Simulation summary

| Compound | Space group | Case | Method | Remark | Result |
|---|---|---|---|---|---|
| SrHOBr | P63mc, No. 186 | chlorine atom occupying an oxygen lattice site, site fraction 1/8 | HSE | doubtful: differences from other cells or methods may come from unequal k-meshes, smearings or other settings | maximum local spin moment 0.350 μ_B |
| Ra2LaOsO6 | Fm-3m, No. 225 | - | r2SCAN+D3(BJ) | not the ground state | maximum local spin moment 1.622 μ_B |
| RbMnI3 | P-1, No. 2 | - | GGA-PBEsol | - | maximum local spin moment 4.193 μ_B |
| KCrC4H4O10 | C2/m | - | r²SCAN | - | maximum local spin moment 2.858 μ_B |
| Mn2RuC6N6 | P-31m, No. 162 | - | TM | - | maximum local spin moment 4.425 μ_B |
| Hf2Zr2S7Se | P3m1, No. 156 | neutral native hafnium interstitial, 48-atom simulation cell | DFT-LDA | - | maximum local spin moment 0.000 μ_B |
| SrReF6(110) slab | Fm-3m, No. 225 | t_film = 9.2 Å | DFT-LDA | - | maximum local spin moment 2.052 μ_B |
| Mg2VI6 | C2/m, No. 12 | - | r2SCAN+SOC | - | maximum local spin moment 2.665 μ_B; largest single-atom μ_orb (magnitude) 0.014 μ_B |
| B2 SmTl(110) slab | - | t_film = 5.5 Å | r²SCAN | - | maximum local spin moment 5.505 μ_B |
| InMnVF6(11-20) slab | P312, No. 149 | t_film = 8.2 Å | r²SCAN | - | maximum local spin moment 4.443 μ_B |
| Na6CoSe4 | P63mc, No. 186 | neutral missing selenium atom (7-fold site), 44-atom simulation cell | r2SCAN+rVV10 | - | maximum local spin moment 2.409 μ_B |
| Ba2UCoO6 | Fm-3m, No. 225 | - | optB86b-vdW+U+SOC | - | maximum local spin moment 2.365 μ_B; largest single-atom μ_orb (magnitude) 0.276 μ_B |
| TiAlBr5Cl | P1, No. 1 | - | HSE | - | maximum local spin moment 0.899 μ_B |
| beta1-K2UF6(10-10) slab | - | t_film = 11.3 Å | PBEsol+U | - | maximum local spin moment 1.664 μ_B |
| KNaEuNbO5 | P4/nmm, No. 129 | ruthenium atom occupying a niobium lattice site, site fraction 1/4 | HSE | - | maximum local spin moment 5.925 μ_B |
| Ba2CoB2O6(100) slab | C2/m, No. 12 | t_film = 4.2 Å | r2SCAN+rVV10 | not the ground state | maximum local spin moment 2.594 μ_B |